crystal  space group  case  theory  result
niobium germanide (Nb2Ge)  I4/mmm  -  PET-MAD-S 1.6 (machine-learned potential)  B0 161 GPa
cesium gold germanide (Cs3AuGe4)  Pmmn  -  GGA-PBEsol  calculated E_gap 0.88 eV
ordered Sr0.5Ca0.5Ti2O5  P1  biaxially strained by -3% in the (100) plane  HSE  a-axis length 5.766 Å; unit-cell parameter b 5.538 Å; lattice parameter c 7.139 Å; density 3.965 g/cm^3; average nearest-neighbor distance 1.870 Å; shortest Ti–X distance (X in the first shell) 1.773 Å
FeGe2F6  P-1  biaxially strained by -3% in the (001) plane  rev-vdW-DF2  largest on-site spin moment 3.645 μ_B; total energy per atom referenced to zero strain 4.528 meV atom⁻¹; mean in-plane stress σ∥ (positive = tensile) -1.250 GPa
Ta4SnC2Se  P-6m2  -1.5% uniaxial strain along [1-100]  r²SCAN  volume per atom 15.2 Å^3/atom
PtSn2 intermetallic  I4/mcm  -  MACE-MPA-0 (machine-learned potential)  ΔEf -0.36 eV per atom
gadolinium cobalt lead silicide (GdCoPbSi2)  Ama2  -  GGA-PBEsol  net magnetization 1.38 μB per atom
Cu4In3Bi intermetallic  Pmm2  -  r²SCAN  density of electronic states g(E) within roughly 0.4 eV on either side of the Fermi level 0.360 states/eV per atom